- a-InGaZnO4 (cooling rate 270 K/ps), O atom (bonded to 1 In, 1 Ga and 1 Zn; 2.58 Å from the defect) at interstitial H (charge -1; as H on metal; nearest metals Zn at 1.6 Å, In at 2.1 Å, Ga at 2.3 Å, Ga at 2.9 Å and Ga at 3.0 Å): LAK on r²SCAN geometries (remark: such values missed their lab check; a learned potential made the glass; usually not the lowest form at this charge) oxygen-17 quadrupolar coupling C_Q 5.92 MHz